Relaxed structures from a DFT study of these cases:
- S on Si's site with added H near the interface of Si4O5N2 on Si(001)
- S on Si's site near the interface of Si4O5N2 on Si(001)

They can include metastable forms and reference structures, such as a clean host or a free molecule. Learned potentials proposed many of the starting structures, and made any amorphous part.

A periodic cell (H6N22O54SSi153, charge +2), relaxed in r2SCAN:
236
Lattice="11.5491 0 0 0 11.5491 0 -0.5436 -0.5228 28.8671" pbc="T T T"
O 10.913 7.296 0.173
O 3.307 11.332 0.33
O 0.397 11.355 0.304
Si 10.303 11.421 0.494
Si 2.198 3.555 0.649
Si 9.297 3.848 0.57
O 5.154 6.026 0.595
Si 4.949 11.255 0.621
Si 4.574 7.536 0.654
Si 5.2 3.282 0.823
Si 9.466 7.449 1.004
Si 2.271 7.588 1.008
Si 1.847 11.354 1.119
Si 9.559 1.792 1.807
O 5.543 8.069 1.855
Si 5.471 5.234 2.035
Si 1.789 5.527 2.015
Si 9.55 9.583 1.954
Si 5.488 1.458 2.137
Si 1.835 1.83 2.233
Si 9.374 5.519 2.23
Si 5.532 9.665 2.283
Si 1.817 9.422 2.372
Si 7.585 1.725 3.26
Si 11.348 1.864 3.407
Si 7.387 5.608 3.417
Si 11.4 5.561 3.423
Si 7.616 9.657 3.382
Si 3.644 5.564 3.499
Si 11.335 9.459 3.505
Si 3.697 1.729 3.626
Si 3.685 9.572 3.734
Si 7.497 3.654 4.733
Si 7.494 7.616 4.697
Si 7.58 -0.062 4.811
Si 11.35 7.503 4.803
Si 11.358 11.452 4.774
Si 3.695 3.692 4.91
Si 11.371 3.708 4.858
Si 3.694 7.517 4.864
Si 3.636 11.453 5.045
Si 9.402 7.538 6.128
Si 1.66 -0.106 6.242
Si 9.474 -0.102 6.186
Si 1.74 3.689 6.229
Si 5.642 3.678 6.208
Si 9.41 3.708 6.171
Si 1.73 7.539 6.174
Si 5.636 7.561 6.173
Si 5.654 11.432 6.21
Si 5.646 5.634 7.541
Si 9.412 5.647 7.546
Si 1.7 9.482 7.518
Si 5.614 9.488 7.536
Si 9.438 9.483 7.502
Si 1.717 1.787 7.602
Si 5.623 1.771 7.582
Si 9.449 1.79 7.572
Si 1.738 5.637 7.567
Si 3.642 9.505 8.846
Si 3.675 1.77 8.902
Si 7.526 1.766 8.942
Si 3.694 5.635 8.898
Si 11.354 5.642 8.925
Si 7.529 9.497 8.901
Si 11.354 9.494 8.892
Si 11.365 1.789 8.955
Si 7.519 5.642 8.951
Si 3.68 3.687 10.249
Si 3.653 7.607 10.223
Si -0.192 -0.162 10.304
Si 3.654 -0.158 10.251
Si 7.523 -0.162 10.317
Si -0.185 3.706 10.289
Si 7.52 3.69 10.269
Si -0.186 7.608 10.271
Si 7.523 7.604 10.284
Si 5.54 -0.12 11.647
Si 1.765 3.671 11.617
Si 5.595 3.695 11.612
Si 9.431 3.654 11.614
Si 1.763 7.541 11.641
Si 9.454 7.612 11.63
Si 5.548 7.655 11.606
Si 1.773 -0.123 11.664
Si 9.449 -0.138 11.688
Si 9.479 5.621 12.841
Si 5.549 5.694 12.843
Si 5.571 1.781 13.015
Si 1.737 5.584 12.963
Si 1.704 9.486 12.999
Si 1.724 1.781 13.054
Si 9.434 1.778 13.06
Si 9.437 9.503 13.059
Si 5.662 9.552 13.069
Si 7.519 5.788 14.043
Si -0.223 5.439 14.255
Si 3.693 5.639 14.272
Si -0.194 1.723 14.443
Si 7.475 1.739 14.394
Si 3.665 1.808 14.4
Si -0.172 9.431 14.438
S 3.722 9.495 14.512
Si 7.552 9.642 14.554
Si 7.323 3.88 15.29
Si -0.142 7.362 15.533
Si 7.543 7.553 15.595
Si -0.201 -0.212 15.817
Si 3.728 -0.081 15.828
Si -0.284 3.62 15.843
Si 3.601 3.793 15.756
Si 3.738 7.324 15.948
Si 7.632 0.003 16.074
Si 9.053 3.866 16.765
Si 5.606 4.438 16.808
Si 9.485 7.087 16.81
Si 1.733 0.089 17.05
H 1.869 1.588 17.004
Si 5.833 6.805 16.982
Si 1.634 6.889 16.966
Si 1.692 4.347 17.078
Si 5.612 -0.078 17.336
N 9.283 5.431 17.427
Si 9.68 -0.044 17.507
O 8.286 2.753 17.77
O 1.349 7.863 18.247
O 5.353 10.071 18.198
O 6.019 3.934 18.34
N 5.638 1.322 18.418
N 9.78 7.629 18.436
O 10.24 1.121 18.537
O 1.981 3.679 18.545
O 6.309 6.952 18.529
O 9.471 10.22 18.467
Si 6.891 2.583 18.611
Si 9.706 5.998 18.974
Si 1.845 -0.081 19.402
O 11.145 5.434 19.46
Si 9.387 8.93 19.45
N 3.563 -0.127 19.602
O 3.411 8.643 19.556
Si 4.426 9.912 19.562
Si 1.803 8.361 19.722
Si 4.536 1.299 19.806
N 1.046 1.464 19.944
Si 7.15 7.046 19.93
Si 1.925 3.017 20.04
N 7.798 8.653 20.028
Si 10.864 1.315 20.051
O 7.395 2.299 20.104
N 8.49 5.906 20.142
N 1.188 9.974 20.091
N 3.486 2.504 20.569
O 1.363 7.077 20.686
O 7.557 -0.314 20.797
Si 0.443 5.68 20.837
O 10.373 9.016 20.782
O 5.414 9.688 20.813
O 10.595 -0.022 20.904
O 10.147 2.498 20.896
O 1.324 4.27 20.968
H 6.13 6.816 20.951
Si 7.018 9.735 21.09
Si 7.052 1.169 21.245
Si -0.109 10.188 21.217
N 5.37 1.138 21.345
Si 9.016 5.636 21.761
N 10.752 5.857 22.04
H 2.905 0.509 22.087
Si 3.886 1.599 22.091
O 8.617 4.144 22.232
Si 9.259 2.666 22.277
O 8.006 1.638 22.456
O 8.094 6.706 22.549
O 7.321 9.273 22.618
O 0.531 10.389 22.693
Si 7.23 7.817 23.339
O 5.642 7.434 23.372
O 10.193 2.443 23.561
O 3.957 2.044 23.651
Si 10.966 6.162 23.736
H 1.187 4.652 23.793
O 10.814 7.747 24.076
Si 1.012 10.901 24.191
H 7.077 4.37 24.349
N 0.865 5.456 24.317
O 3.229 8.101 24.339
O 2.525 -0.064 24.371
O 9.637 5.537 24.449
O 0.069 0.571 24.653
Si 4.706 7.516 24.694
Si 3.588 1.04 24.929
N 7.841 7.749 24.932
Si 10.491 1.679 24.955
N 0.881 9.491 25.139
N 7.107 4.954 25.173
Si 8.384 6.082 25.33
O 4.924 0.276 25.426
O 4.598 6.03 25.375
Si 10.908 8.76 25.352
O 9.792 9.923 25.426
Si 2.201 8.509 25.55
O 9.206 0.93 25.596
N 5.382 8.621 25.828
O 10.989 2.809 25.982
Si 1.353 5.554 25.975
Si 7.062 8.835 26.046
N 7.276 10.556 26.026
O 3.03 1.955 26.138
Si 5.73 5.148 26.169
O 1.808 7.083 26.216
Si 8.903 11.023 26.238
O 2.479 4.474 26.403
Si 5.94 -0.076 26.659
O 10.876 7.921 26.728
O 2.962 9.384 26.663
N 5.098 3.674 26.796
Si 3.405 3.291 27.017
N 0.01 5.264 27.023
N 8.872 6.152 26.953
Si 4.458 9.107 27.177
O 6.501 1.303 27.307
Si -0.394 3.626 27.358
O 6.291 6.039 27.419
Si 10.46 6.517 27.434
O 7.459 8.384 27.562
O 9.232 11.021 27.831
Si 6.085 2.757 27.925
N 5.104 10.545 27.886
Si 7.624 6.796 27.951
O 0.726 2.828 28.197
O 4.383 7.899 28.233
O 9.9 3.607 28.343
O 7.434 3.457 28.479
H 1.206 7.316 28.522
N 3.193 2.986 28.734

A periodic cell (H6N22O54SSi153), relaxed in r2SCAN:
236
Lattice="11.5491 0 0 0 11.5491 0 -0.5436 -0.5228 28.8671" pbc="T T T"
O 10.9 7.295 0.168
O 0.375 11.343 0.293
O 3.281 11.317 0.314
Si 10.28 11.415 0.485
Si 9.283 3.842 0.567
O 5.124 6.015 0.58
Si 4.547 7.526 0.642
Si 4.924 11.241 0.617
Si 2.185 3.549 0.651
Si 5.189 3.274 0.824
Si 9.45 7.444 1
Si 2.246 7.581 1.009
Si 1.824 11.344 1.114
Si 9.531 1.779 1.794
O 5.523 8.061 1.833
Si 9.52 9.578 1.946
Si 5.446 5.231 2.027
Si 1.762 5.516 2.017
Si 5.458 1.444 2.126
Si 1.806 1.82 2.229
Si 9.344 5.514 2.221
Si 5.501 9.653 2.28
Si 1.786 9.415 2.374
Si 7.553 1.707 3.245
Si 11.31 1.849 3.4
Si 11.362 5.55 3.421
Si 7.356 5.604 3.403
Si 7.584 9.645 3.377
Si 3.62 5.55 3.495
Si 11.299 9.448 3.504
Si 3.668 1.714 3.622
Si 3.656 9.556 3.734
Si 7.453 3.639 4.701
Si 7.457 7.604 4.692
Si 7.542 -0.074 4.805
Si 11.305 3.691 4.849
Si 11.305 7.49 4.804
Si 11.312 11.44 4.776
Si 3.663 3.677 4.905
Si 3.66 7.501 4.865
Si 3.603 11.44 5.045
Si 9.353 7.522 6.133
Si 1.684 3.669 6.191
Si 5.621 3.661 6.194
Si 9.331 3.689 6.164
Si 1.689 7.522 6.167
Si 5.603 7.546 6.175
Si 1.62 11.428 6.235
Si 5.621 11.418 6.212
Si 9.423 11.434 6.192
Si 1.674 5.599 7.535
Si 5.621 5.61 7.533
Si 9.33 5.622 7.546
Si 1.654 9.465 7.511
Si 5.572 9.472 7.541
Si 9.376 9.468 7.507
Si 1.66 1.786 7.577
Si 5.6 1.764 7.578
Si 9.367 1.78 7.578
Si 3.643 5.574 8.834
Si 3.595 9.488 8.841
Si 3.632 1.779 8.851
Si 11.298 1.794 8.919
Si 11.284 5.605 8.889
Si 7.472 9.478 8.929
Si 11.297 9.477 8.874
Si 7.462 1.716 9.001
Si 7.458 5.651 9.003
Si 3.565 7.519 10.136
Si 3.598 -0.122 10.194
Si 11.273 -0.143 10.244
Si 3.656 3.664 10.242
Si 11.256 7.559 10.212
Si 7.488 3.672 10.294
Si 11.336 3.69 10.286
Si 7.422 7.626 10.368
Si 7.428 11.321 10.409
Si 1.681 -0.136 11.541
Si 1.655 7.504 11.51
Si 1.75 3.65 11.624
Si 9.414 3.644 11.631
Si 5.563 3.658 11.636
Si 5.37 7.635 11.621
Si 5.396 -0.213 11.719
Si 9.425 -0.184 11.699
Si 9.413 7.637 11.66
Si 9.465 5.624 12.847
Si 1.986 9.45 12.776
Si 1.729 5.601 12.929
Si 5.52 5.675 12.859
Si 4.451 9.469 12.892
Si 1.73 1.721 13.023
Si 5.566 1.726 13.036
Si 9.444 1.747 13.055
Si 9.568 9.505 13.137
Si 7.507 5.807 14.059
Si -0.211 5.451 14.249
Si 3.674 5.683 14.293
Si 0.102 9.421 14.315
Si -0.168 1.692 14.436
Si 7.499 1.704 14.403
Si 3.668 1.775 14.412
Si 7.597 9.72 14.453
S 4.498 9.444 15.16
Si 7.363 3.858 15.278
Si -0.07 7.398 15.503
Si 7.584 7.634 15.557
Si -0.126 -0.275 15.781
Si -0.238 3.612 15.823
Si 3.634 3.802 15.754
Si 3.828 -0.058 15.938
Si 3.811 7.376 16.005
Si 7.727 -0.037 16.07
Si 9.107 3.88 16.753
Si 5.673 4.428 16.804
Si 9.519 7.116 16.756
H 1.895 1.613 17.024
Si 5.908 6.773 16.955
Si 1.683 6.892 16.962
Si 1.78 0.113 17.051
Si 1.731 4.36 17.075
Si 5.71 -0.018 17.371
N 9.355 5.452 17.398
Si 9.739 -0.023 17.481
O 8.367 2.809 17.824
O 5.44 10.126 18.248
O 1.386 7.86 18.259
O 6.075 3.955 18.362
N 9.806 7.659 18.402
O 10.34 1.137 18.521
N 5.733 1.358 18.483
O 6.364 6.955 18.516
O 9.53 10.269 18.495
Si 6.968 2.625 18.648
O 2.015 3.699 18.558
Si 9.756 6.031 18.936
Si 1.9 -0.052 19.396
Si 9.429 8.954 19.423
O -0.358 5.477 19.458
N 3.618 -0.091 19.632
O 3.459 8.68 19.554
Si 4.481 9.949 19.573
Si 1.852 8.384 19.715
Si 4.599 1.332 19.824
Si 7.199 7.067 19.9
Si 10.925 1.33 20.039
N 1.105 1.487 19.975
Si 1.972 3.042 20.047
N 7.843 8.676 20.024
N 8.545 5.932 20.121
N 1.241 9.997 20.096
O 7.462 2.344 20.154
N 3.536 2.537 20.591
O 1.412 7.108 20.704
O 7.595 -0.295 20.825
Si 0.489 5.711 20.829
O 10.416 9.026 20.767
O 5.45 9.703 20.842
O 10.642 0.001 20.907
O 10.201 2.509 20.894
H 6.194 6.837 20.938
O 1.367 4.301 20.98
Si 7.058 9.748 21.086
Si -0.071 10.2 21.196
Si 7.097 1.193 21.265
N 5.417 1.172 21.382
Si 9.054 5.647 21.731
N 10.786 5.871 22.036
H 2.948 0.527 22.099
Si 3.921 1.623 22.098
O 8.666 4.156 22.221
Si 9.306 2.677 22.262
O 8.06 1.647 22.48
O 8.124 6.689 22.555
O 7.355 9.267 22.618
O 0.544 10.387 22.693
Si 7.25 7.808 23.32
O 5.658 7.43 23.361
O 10.236 2.457 23.557
O 3.964 2.061 23.668
Si 10.977 6.16 23.728
H 1.251 4.703 23.763
O 10.814 7.744 24.077
Si 1.016 10.898 24.184
H 7.086 4.367 24.334
N 0.874 5.458 24.321
O 3.232 8.083 24.332
O 2.526 -0.062 24.372
O 9.658 5.531 24.459
O 0.072 0.562 24.668
Si 4.715 7.506 24.678
Si 3.587 1.044 24.927
Si 10.495 1.677 24.946
N 7.845 7.739 24.924
N 0.884 9.486 25.135
N 7.117 4.941 25.166
Si 8.392 6.076 25.319
Si 10.91 8.758 25.347
O 4.918 0.271 25.428
O 4.607 6.017 25.355
O 9.792 9.919 25.42
Si 2.204 8.5 25.54
O 9.2 0.925 25.569
N 5.383 8.609 25.819
O 10.972 2.799 25.992
Si 1.353 5.552 25.978
Si 7.063 8.825 26.032
N 7.27 10.549 26.016
O 3.024 1.95 26.142
Si 5.734 5.135 26.158
O 1.813 7.081 26.222
Si 8.897 11.022 26.222
O 2.481 4.474 26.405
O 2.968 9.385 26.644
Si 5.933 -0.088 26.659
O 10.875 7.92 26.726
N 5.095 3.665 26.79
N 8.87 6.148 26.946
Si 3.4 3.286 27.02
N 0.006 5.262 27.019
Si 4.457 9.093 27.169
O 6.491 1.29 27.308
Si -0.402 3.625 27.36
O 6.288 6.03 27.407
Si 10.455 6.515 27.432
O 7.454 8.377 27.551
O 9.221 11.027 27.815
Si 6.076 2.747 27.924
Si 7.62 6.789 27.943
N 5.098 10.529 27.883
O 0.722 2.825 28.189
O 4.361 7.877 28.212
O 9.898 3.614 28.352
O 7.433 3.448 28.454
H 1.185 7.309 28.522
N 3.183 2.981 28.733

A periodic cell (H6N22O54SSi153), relaxed in r2SCAN:
236
Lattice="11.5491 0 0 0 11.5491 0 -0.5436 -0.5228 28.8671" pbc="T T T"
O 10.919 7.295 0.16
O 3.319 11.325 0.322
O 0.409 11.353 0.295
Si 10.315 11.416 0.501
Si 9.307 3.842 0.563
O 5.165 6.028 0.59
Si 4.961 11.256 0.626
Si 2.206 3.561 0.652
Si 4.586 7.539 0.651
Si 5.206 3.287 0.824
Si 9.476 7.451 1.004
Si 2.288 7.592 1.009
Si 1.86 11.353 1.116
Si 9.576 1.79 1.808
O 5.572 8.076 1.833
Si 5.487 5.239 2.035
Si 1.81 5.531 2.014
Si 9.568 9.581 1.962
Si 5.503 1.461 2.134
Si 1.854 1.828 2.227
Si 9.394 5.516 2.223
Si 5.553 9.666 2.285
Si 1.834 9.425 2.374
Si 7.602 1.723 3.264
Si 11.373 1.861 3.404
Si 7.409 5.604 3.416
Si 11.424 5.564 3.415
Si 7.634 9.654 3.392
Si 3.664 5.564 3.501
Si 11.357 9.457 3.511
Si 3.712 1.728 3.627
Si 3.705 9.569 3.735
Si 7.525 3.651 4.737
Si 7.519 7.61 4.705
Si 7.603 -0.064 4.82
Si 11.411 3.709 4.842
Si 11.377 7.5 4.806
Si 11.384 11.451 4.777
Si 3.719 3.691 4.911
Si 3.716 7.516 4.871
Si 3.659 11.45 5.048
Si 9.461 3.708 6.148
Si 9.434 7.533 6.133
Si 9.504 -0.102 6.191
Si 1.767 3.689 6.236
Si 5.665 3.677 6.21
Si 1.754 7.537 6.185
Si 5.659 7.559 6.182
Si 5.676 11.43 6.22
Si 1.685 -0.11 6.252
Si 5.673 5.63 7.548
Si 9.457 5.629 7.535
Si 1.732 9.479 7.534
Si 5.64 9.485 7.55
Si 9.473 9.479 7.505
Si 1.749 1.786 7.612
Si 5.651 1.774 7.587
Si 9.501 1.805 7.557
Si 1.77 5.634 7.58
Si 3.703 1.757 8.917
Si 7.581 1.782 8.909
Si -0.163 5.643 8.941
Si 3.722 5.644 8.916
Si 7.569 5.631 8.929
Si -0.164 9.488 8.91
Si 3.669 9.502 8.87
Si 7.569 9.493 8.898
Si -0.149 1.774 8.973
Si -0.135 -0.177 10.341
Si 3.72 -0.16 10.282
Si 7.575 -0.129 10.267
Si -0.163 3.699 10.299
Si 3.704 3.684 10.255
Si 7.535 3.69 10.26
Si -0.14 7.607 10.302
Si 3.715 7.606 10.258
Si 7.558 7.574 10.255
Si 5.652 -0.182 11.615
Si 1.788 3.661 11.63
Si 5.612 3.7 11.626
Si 9.439 3.65 11.614
Si 9.473 7.615 11.625
Si 5.638 7.734 11.602
Si 1.838 -0.175 11.714
Si 9.47 -0.155 11.677
Si 1.814 7.561 11.681
Si 9.475 5.621 12.837
Si 5.55 5.74 12.806
Si 5.576 1.737 12.971
Si 9.425 1.763 13.047
Si 1.75 5.581 12.97
Si 1.731 1.76 13.058
Si 1.745 9.461 13.126
Si 9.405 9.496 13.075
Si 5.503 9.574 13.074
Si 7.506 5.79 14.036
Si -0.228 5.437 14.251
Si 3.706 5.678 14.278
Si -0.212 1.707 14.432
Si 7.457 1.728 14.382
Si 3.678 1.768 14.39
Si -0.215 9.417 14.414
Si 7.465 9.637 14.437
S 2.968 9.415 15.195
Si 7.302 3.873 15.273
Si -0.154 7.353 15.54
Si 7.509 7.585 15.564
Si 3.585 3.791 15.737
Si -0.237 -0.227 15.811
Si 11.249 3.602 15.828
Si 3.629 -0.066 15.908
Si 7.583 -0.041 16.033
Si 3.665 7.366 15.976
Si 9.03 3.859 16.746
Si 5.585 4.448 16.788
Si 9.448 7.083 16.777
Si 5.792 6.816 16.949
Si 1.605 6.814 16.986
Si 1.643 0.253 17.077
H 1.57 1.745 17.111
Si 1.657 4.328 17.075
Si 5.566 -0.083 17.32
N 9.256 5.425 17.417
Si 9.632 -0.038 17.485
O 8.268 2.754 17.773
O 5.332 10.078 18.222
O 5.999 3.938 18.33
O 1.318 7.807 18.268
N 5.613 1.32 18.42
N 9.744 7.629 18.418
O 10.208 1.112 18.548
O 6.29 6.955 18.505
O 9.447 10.23 18.47
Si 6.864 2.586 18.595
O 1.954 3.679 18.562
Si 9.681 6.001 18.951
Si 1.805 -0.063 19.392
Si 9.36 8.93 19.427
O 11.116 5.44 19.463
N 3.526 -0.125 19.621
O 3.381 8.646 19.574
Si 4.394 9.918 19.569
Si 1.772 8.357 19.713
Si 4.508 1.299 19.795
Si 7.124 7.048 19.898
N 1.01 1.475 19.993
Si 1.893 3.021 20.048
N 7.773 8.655 20.022
Si 10.83 1.312 20.054
O 7.363 2.308 20.101
N 8.47 5.912 20.133
N 1.154 9.975 20.073
N 3.458 2.507 20.576
O 1.335 7.089 20.713
O 7.532 -0.311 20.8
Si 0.421 5.689 20.829
O 10.342 9.012 20.773
O 5.385 9.689 20.825
O 10.565 -0.02 20.925
O 10.108 2.496 20.903
H 6.119 6.815 20.935
O 1.301 4.283 20.983
Si 6.992 9.736 21.077
Si 7.02 1.174 21.233
Si -0.137 10.182 21.198
N 5.341 1.136 21.343
Si 8.994 5.638 21.742
N 10.728 5.856 22.037
H 2.877 0.512 22.098
Si 3.859 1.599 22.08
O 8.591 4.153 22.238
Si 9.221 2.669 22.274
O 7.965 1.646 22.456
O 8.085 6.699 22.56
O 7.304 9.275 22.611
O 0.519 10.368 22.68
Si 7.221 7.82 23.327
O 5.634 7.43 23.371
O 3.939 2.043 23.646
O 10.149 2.448 23.567
H 1.237 4.716 23.742
Si 10.951 6.162 23.723
O 10.797 7.749 24.066
Si 1.001 10.893 24.167
H 7.07 4.386 24.337
N 0.856 5.464 24.307
O 3.224 8.101 24.337
O 2.51 -0.068 24.375
O 9.638 5.538 24.463
O 0.051 0.565 24.619
Si 4.702 7.52 24.692
Si 3.579 1.039 24.921
Si 10.484 1.677 24.944
N 7.832 7.754 24.926
N 0.874 9.489 25.131
N 7.103 4.959 25.169
Si 8.378 6.09 25.325
Si 10.901 8.758 25.341
O 4.915 0.273 25.419
O 4.595 6.036 25.378
O 9.788 9.922 25.425
Si 2.194 8.509 25.546
O 9.211 0.931 25.613
N 5.376 8.629 25.822
O 11.015 2.794 25.97
Si 1.349 5.553 25.962
Si 7.057 8.839 26.04
N 7.274 10.56 26.023
O 3.031 1.954 26.136
Si 5.729 5.152 26.169
O 1.809 7.081 26.213
Si 8.902 11.02 26.245
O 2.477 4.472 26.389
Si 5.934 -0.073 26.653
O 10.877 7.917 26.715
O 2.957 9.386 26.658
N 5.098 3.678 26.791
N 8.868 6.159 26.948
Si 3.405 3.292 27.014
N 0.006 5.26 27.006
Si 4.453 9.112 27.175
O 6.494 1.307 27.295
Si -0.387 3.619 27.346
O 6.293 6.043 27.416
Si 10.459 6.514 27.424
O 7.454 8.388 27.556
O 9.234 11.006 27.836
Si 6.084 2.761 27.925
N 5.104 10.547 27.88
Si 7.626 6.802 27.954
O 0.733 2.837 28.196
O 4.382 7.896 28.219
O 9.894 3.591 28.312
O 7.438 3.454 28.474
H 1.222 7.314 28.522
N 3.199 2.991 28.728

A periodic cell (H6N22O54SSi153, charge +2), relaxed in HSE06:
236
Lattice="11.5491 0 0 0 11.5491 0 -0.5436 -0.5228 28.8671" pbc="T T T"
O 10.916 7.284 0.167
O 3.303 11.326 0.348
O 0.392 11.356 0.33
Si 10.301 11.419 0.516
Si 9.299 3.835 0.573
O 5.154 6.032 0.616
Si 4.943 11.251 0.628
Si 2.198 3.562 0.659
Si 4.574 7.54 0.677
Si 5.185 3.29 0.827
Si 9.473 7.445 0.998
Si 2.273 7.585 1.033
Si 1.845 11.354 1.135
Si 9.565 1.79 1.825
O 5.54 8.073 1.877
Si 5.467 5.237 2.049
Si 1.796 5.524 2.038
Si 9.555 9.576 1.964
Si 5.483 1.462 2.138
Si 1.841 1.833 2.242
Si 9.379 5.515 2.228
Si 5.53 9.668 2.296
Si 1.816 9.423 2.388
Si 7.583 1.725 3.264
Si 11.354 1.866 3.418
Si 7.392 5.604 3.421
Si 11.4 5.559 3.431
Si 7.619 9.654 3.387
Si 3.647 5.565 3.516
Si 11.335 9.457 3.518
Si 3.7 1.73 3.635
Si 3.685 9.575 3.746
Si 7.499 3.651 4.737
Si 7.498 7.614 4.699
Si 7.582 -0.063 4.814
Si 11.351 7.499 4.811
Si 11.36 11.452 4.78
Si 3.7 3.691 4.92
Si 11.373 3.708 4.867
Si 3.696 7.52 4.874
Si 3.638 11.456 5.055
Si 9.403 7.536 6.133
Si 1.661 -0.106 6.247
Si 9.475 -0.101 6.189
Si 1.743 3.69 6.235
Si 5.647 3.677 6.214
Si 9.41 3.706 6.176
Si 1.731 7.538 6.18
Si 5.641 7.561 6.177
Si 5.659 11.432 6.213
Si 5.65 5.635 7.543
Si 9.414 5.646 7.548
Si 1.702 9.482 7.52
Si 5.618 9.488 7.538
Si 9.44 9.483 7.502
Si 1.717 1.787 7.605
Si 5.628 1.77 7.585
Si 9.45 1.789 7.575
Si 1.74 5.637 7.571
Si 3.644 9.506 8.845
Si 3.678 1.768 8.901
Si 7.529 1.762 8.943
Si 3.697 5.636 8.898
Si 11.356 5.643 8.926
Si 7.533 9.497 8.901
Si 11.356 9.495 8.892
Si 11.365 1.788 8.956
Si 7.522 5.643 8.953
Si 3.657 -0.158 10.25
Si 3.684 3.687 10.245
Si 3.655 7.608 10.22
Si -0.189 -0.162 10.305
Si 7.526 -0.164 10.319
Si -0.183 3.706 10.285
Si 7.524 3.689 10.265
Si -0.183 7.61 10.269
Si 7.527 7.605 10.283
Si 5.542 -0.121 11.645
Si 1.768 3.671 11.61
Si 5.599 3.691 11.604
Si 9.434 3.654 11.609
Si 1.766 7.542 11.637
Si 9.458 7.615 11.627
Si 5.55 7.655 11.6
Si 1.776 -0.121 11.661
Si 9.452 -0.137 11.686
Si 9.484 5.622 12.831
Si 5.554 5.691 12.828
Si 1.726 1.784 13.047
Si 5.575 1.781 13.009
Si 1.738 5.584 12.954
Si 1.712 9.487 13.002
Si 9.436 1.78 13.054
Si 5.659 9.55 13.069
Si 9.438 9.505 13.057
Si 7.521 5.788 14.026
Si -0.22 5.442 14.246
Si 3.699 5.634 14.253
Si -0.192 1.73 14.435
Si 7.478 1.74 14.386
Si 3.667 1.81 14.388
Si -0.171 9.434 14.437
S 3.719 9.489 14.499
Si 7.554 9.644 14.551
Si 7.327 3.884 15.276
Si -0.139 7.361 15.527
Si 7.549 7.548 15.577
Si 3.603 3.795 15.742
Si -0.202 -0.203 15.807
Si 3.725 -0.082 15.812
Si -0.283 3.628 15.832
Si 3.749 7.314 15.924
Si 7.63 0.008 16.067
Si 9.052 3.871 16.755
Si 5.608 4.441 16.788
Si 9.486 7.08 16.799
Si 1.644 6.883 16.948
Si 1.733 0.109 17.034
H 1.877 1.606 16.964
Si 5.846 6.804 16.971
Si 1.696 4.349 17.062
Si 5.605 -0.07 17.326
N 9.287 5.431 17.425
Si 9.679 -0.037 17.498
O 8.277 2.751 17.744
O 1.381 7.857 18.23
O 5.346 10.084 18.187
O 6.016 3.932 18.317
N 5.628 1.33 18.4
N 9.767 7.634 18.419
O 9.469 10.221 18.443
O 10.236 1.119 18.535
O 1.98 3.685 18.529
O 6.322 6.961 18.514
Si 6.885 2.583 18.59
Si 9.702 6.009 18.97
Si 1.847 -0.071 19.386
Si 9.388 8.938 19.434
O 11.139 5.453 19.459
N 3.563 -0.116 19.587
O 3.42 8.654 19.553
Si 4.427 9.927 19.554
Si 1.816 8.365 19.706
Si 4.532 1.311 19.791
N 1.047 1.472 19.925
Si 7.156 7.061 19.921
Si 10.868 1.312 20.046
Si 1.923 3.027 20.025
N 7.803 8.668 20.022
O 7.394 2.294 20.079
N 8.493 5.923 20.141
N 1.198 9.979 20.068
N 3.48 2.509 20.558
O 1.367 7.088 20.671
O 7.556 -0.308 20.811
Si 0.444 5.695 20.829
O 10.386 9.022 20.753
O 5.418 9.704 20.798
O 10.614 -0.025 20.894
O 10.152 2.481 20.905
O 1.322 4.283 20.949
H 6.129 6.837 20.937
Si 7.018 9.741 21.087
Si 7.047 1.179 21.231
Si -0.093 10.184 21.2
N 5.366 1.153 21.324
Si 9.021 5.648 21.758
N 10.757 5.878 22.036
H 2.908 0.507 22.072
Si 3.883 1.601 22.076
O 8.639 4.15 22.216
Si 9.258 2.666 22.278
O 7.988 1.661 22.443
O 8.082 6.703 22.546
O 7.308 9.265 22.61
O 0.546 10.375 22.676
Si 7.217 7.813 23.334
O 5.632 7.434 23.373
O 3.962 2.034 23.637
O 10.168 2.43 23.573
Si 10.962 6.17 23.735
H 1.195 4.673 23.776
O 10.807 7.749 24.088
Si 1.013 10.892 24.177
N 0.853 5.455 24.317
O 3.23 8.089 24.348
O 2.516 -0.054 24.36
H 7.08 4.365 24.358
O 9.627 5.547 24.434
O 0.053 0.551 24.628
Si 4.707 7.511 24.702
Si 3.59 1.039 24.919
N 7.826 7.748 24.928
Si 10.487 1.66 24.958
N 0.885 9.485 25.132
N 7.11 4.953 25.176
Si 8.38 6.089 25.322
O 4.914 0.263 25.425
O 4.61 6.027 25.381
Si 10.913 8.757 25.364
O 9.79 9.907 25.462
O 9.212 0.912 25.615
Si 2.199 8.495 25.553
N 5.375 8.617 25.838
O 11.003 2.778 25.988
Si 1.345 5.544 25.972
Si 7.055 8.832 26.049
N 7.271 10.552 26.041
O 3.045 1.961 26.127
Si 5.738 5.147 26.176
O 1.805 7.07 26.215
Si 8.9 11.012 26.264
O 2.474 4.467 26.395
Si 5.926 -0.083 26.663
O 10.898 7.91 26.733
O 2.957 9.363 26.672
N 5.1 3.678 26.805
N 8.878 6.162 26.941
Si 3.406 3.293 27.015
N 0.003 5.249 27.015
Si 4.452 9.098 27.189
O 6.472 1.298 27.311
Si -0.401 3.612 27.357
O 6.303 6.031 27.426
Si 10.465 6.509 27.431
O 7.457 8.379 27.56
Si 6.073 2.751 27.935
Si 7.634 6.795 27.944
N 5.092 10.54 27.891
O 9.222 11.017 27.857
O 0.708 2.836 28.225
O 9.877 3.589 28.321
O 4.381 7.904 28.258
O 7.421 3.428 28.508
H 1.211 7.295 28.544
N 3.186 2.994 28.731
